First-principles data

Crystal  Case  Functional  Remark  Result
Pt substituting for one Ir atom at a depth of 2.2 Å in Ir(111)  -  r2SCAN+rVV10 on rescaled rev-vdW-DF2 geometries  the same calculation in rev-vdW-DF2 missed its lab check on pure metals  substitution energy E_sub (Pt on the Ir site, elemental solid reference states) 0.30 eV; energy change on moving the impurity to this site from an equivalent site 4.4 Å below the surface 0.08 eV
I substituting for one Co atom in the top layer of Co/Si-terminated CoSi₂(110)  I relaxes off the site  RPBE on rescaled rev-vdW-DF2 geometries  the same calculation in rev-vdW-DF2 missed its lab check on pure metals  E_sub (I from HI(g) − ½ H₂(g), Co to FM bulk Co) 0.43 eV; energy change on moving the impurity to this site from an equivalent site 3.8 Å below the surface -4.87 eV
P_Si in tetragonal MoSi₂(110) (Mo/Si termination, site depth 2.3 Å)  -  BEEF-vdW on rescaled rev-vdW-DF2 geometries  the same calculation in rev-vdW-DF2 missed its lab check on pure metals  substitution energy of P for Si (P referenced to gas-phase PH₃ minus 3/2 H₂, Si to solid Si) -0.08 eV; energy change on moving the impurity to this site from an equivalent site 4.5 Å below the surface -0.10 eV
single Br-for-Mo substitution in the uppermost atomic plane of Mo(111)  Br relaxes off the site  RPBE on rescaled rev-vdW-DF2 geometries  the same calculation in rev-vdW-DF2 missed its lab check on pure metals; metastable, as the impurity lies lower away from the site  Br_Mo defect formation energy with chemical potentials fixed by gas-phase HBr minus ½ H₂ for Br and the elemental solid for Mo -1.06 eV; energy change on moving the impurity to this site from an equivalent site 5.2 Å below the surface -5.56 eV
TiSi₂(111) (Strukturbericht C54, Si termination) with Ir on one top-plane Si site  axes a < b < c  RPBE on rescaled rev-vdW-DF2 geometries  the same calculation in rev-vdW-DF2 missed its lab check on pure metals; the clean surface is partly reconstructed  substitution energy E_sub (Ir on the Si site, elemental solid reference states) 0.54 eV; energy change on moving the impurity to this site from an equivalent site 4.4 Å below the surface 0.10 eV
Cl substituting for one W atom at a depth of 4.6 Å in W(100)  -  BEEF-vdW on rescaled rev-vdW-DF2 geometries  the same calculation in rev-vdW-DF2 missed its lab check on pure metals  Cl_W defect formation energy with chemical potentials fixed by gas-phase HCl minus ½ H₂ for Cl and the elemental solid for W 5.63 eV
Si substituting for one Al atom at a depth of 2.4 Å in Al(111)  -  BEEF-vdW on rescaled rev-vdW-DF2 geometries  the same calculation in rev-vdW-DF2 missed its lab check on pure metals  substitution energy E_sub (Si on the Al site, elemental solid reference states) 0.46 eV; energy change on moving the impurity to this site from an equivalent site 4.7 Å below the surface -0.04 eV
Ir substituting for one Cu atom at a depth of 2.1 Å in Cu(111)  -  rev-vdW-DF2  this method missed its lab check on pure metals  substitution energy E_sub (Ir on the Cu site, elemental solid reference states) 0.44 eV; energy change on moving the impurity to this site from an equivalent site 4.1 Å below the surface 0.21 eV
W in place of one Nb atom 3.3 Å below the Si-terminated NbSi2(10-12) surface  -  RPBE on rescaled rev-vdW-DF2 geometries  the same calculation in rev-vdW-DF2 missed its lab check on pure metals  substitution energy E_sub (W on the Nb site, elemental solid reference states) 0.70 eV; energy change on moving the impurity to this site from an equivalent site 4.1 Å below the surface -0.02 eV
B substituting for one Co atom at a depth of 4.1 Å in Al/Co-terminated CoAl(110)  -  BEEF-vdW on rescaled rev-vdW-DF2 geometries  the same calculation in rev-vdW-DF2 missed its lab check on pure metals; run without spin, though it may be magnetic  substitution energy ΔE_sub (B source: BH₃ gas minus 3/2 H₂, Co sink: bulk ferromagnetic Co) 2.08 eV
In substituting for one Co atom at a depth of 3.0 Å in Co/Si-terminated CoSi(100)  -  BEEF-vdW on rescaled rev-vdW-DF2 geometries  the same calculation in rev-vdW-DF2 missed its lab check on pure metals; the clean slab may be magnetic; metastable, as a structure with a displaced host atom lies over 1 eV lower  substitution energy ΔE_sub (In source: InH₃ gas minus 3/2 H₂, Co sink: bulk ferromagnetic Co) 1.80 eV
substitutional Hf on one Al site 2.8 Å below the Al-terminated RuAl(100) surface  -  BEEF-vdW on rescaled rev-vdW-DF2 geometries  the same calculation in rev-vdW-DF2 missed its lab check on pure metals  substitution energy E_sub (Hf on the Al site, elemental solid reference states) -0.25 eV; energy change on moving the impurity to this site from an equivalent site 5.8 Å below the surface 0.13 eV
Si in place of one Ru atom 0.2 Å below the Ru/Si-terminated CsCl-type RuSi(110) surface  -  BEEF-vdW on rescaled rev-vdW-DF2 geometries  the same calculation in rev-vdW-DF2 missed its lab check on pure metals  substitution energy E_sub (Si on the Ru site, elemental solid reference states) 1.85 eV; energy change on moving the impurity to this site from an equivalent site 4.2 Å below the surface -1.62 eV
I substituting for one Al atom in the top layer of Al/Sc-terminated Al₃Sc(111)  I relaxes off the site  RPBE on rescaled rev-vdW-DF2 geometries  the same calculation in rev-vdW-DF2 missed its lab check on pure metals  I_Al defect formation energy with chemical potentials fixed by gas-phase HI minus ½ H₂ for I and the elemental solid for Al -0.44 eV; energy change on moving the impurity to this site from an equivalent site 4.9 Å below the surface -3.02 eV
Pt_Ta defect 4.0 Å beneath the Al-terminated (110) surface of Al₃Ta  -  rev-vdW-DF2  this method missed its lab check on pure metals  substitution energy E_sub (Pt on the Ta site, elemental solid reference states) -0.29 eV
Zr substituting for one Ni atom at a depth of 4.0 Å in Ni/Si-terminated NiSi(111)  axes b < a < c  r2SCAN+rVV10 on rescaled rev-vdW-DF2 geometries  the same calculation in rev-vdW-DF2 missed its lab check on pure metals; metastable, as a structure with a displaced host atom lies lower  ΔE for host + Zr(s) → host with Zr replacing one Ni + Ni(s, ferromagnetic) 2.19 eV
Al substituting for one Ni atom 4.0 Å beneath the (111) surface of ferromagnetic Ni  -  BEEF-vdW on rescaled rev-vdW-DF2 geometries  the same calculation in rev-vdW-DF2 missed its lab check on pure metals  ΔE for host + Al(s) → host with Al replacing one Ni + Ni(s, ferromagnetic) -1.51 eV
Si-terminated IrSi(011) slab with one Ru atom substituted for Si in its uppermost atomic plane  axes b < a < c  BEEF-vdW on rescaled rev-vdW-DF2 geometries  the same calculation in rev-vdW-DF2 missed its lab check on pure metals  substitution energy E_sub (Ru on the Si site, elemental solid reference states) 2.68 eV
one rhodium atom replacing aluminum in the uppermost plane of the aluminum-terminated (001) face of theta-CuAl₂  Rh relaxes off the site  BEEF-vdW on rescaled rev-vdW-DF2 geometries  the same calculation in rev-vdW-DF2 missed its lab check on pure metals  substitution energy E_sub (Rh on the Al site, elemental solid reference states) -0.93 eV; energy change on moving the impurity to this site from an equivalent site 4.7 Å below the surface 0.01 eV
substitutional Ti on one Si site 3.1 Å below the Si-terminated PtSi(011) surface  axes b < a < c  RPBE on rescaled rev-vdW-DF2 geometries  the same calculation in rev-vdW-DF2 missed its lab check on pure metals  substitution energy E_sub (Ti on the Si site, elemental solid reference states) -0.01 eV; energy change on moving the impurity to this site from an equivalent site 5.1 Å below the surface -0.27 eV
Pt substituting for one Al atom at a depth of 2.7 Å in Al-terminated γ-TiAl(110)  indices of the four-atom cell  rev-vdW-DF2  this method missed its lab check on pure metals  substitution energy E_sub (Pt on the Al site, elemental solid reference states) -1.27 eV; energy change on moving the impurity to this site from an equivalent site 5.5 Å below the surface -0.08 eV
Cl in place of one Si atom 2.6 Å below the Si/Ti-terminated Ti5Si3(0001) surface  -  RPBE on rescaled rev-vdW-DF2 geometries  the same calculation in rev-vdW-DF2 missed its lab check on pure metals  Cl_Si defect formation energy with chemical potentials fixed by gas-phase HCl minus ½ H₂ for Cl and the elemental solid for Si 2.81 eV; energy change on moving the impurity to this site from an equivalent site 5.1 Å below the surface -0.05 eV
single I-for-Nb substitution in the uppermost atomic plane of Nb(110)  I relaxes off the site  BEEF-vdW on rescaled rev-vdW-DF2 geometries  the same calculation in rev-vdW-DF2 missed its lab check on pure metals  I_Nb defect formation energy with chemical potentials fixed by gas-phase HI minus ½ H₂ for I and the elemental solid for Nb -1.59 eV; energy change on moving the impurity to this site from an equivalent site 4.6 Å below the surface -2.83 eV
Mg substituting for one Pt atom at a depth of 4.6 Å in Pt(111)  -  r2SCAN+rVV10 on rescaled rev-vdW-DF2 geometries  the same calculation in rev-vdW-DF2 missed its lab check on pure metals  substitution energy E_sub (Mg on the Pt site, elemental solid reference states) -2.68 eV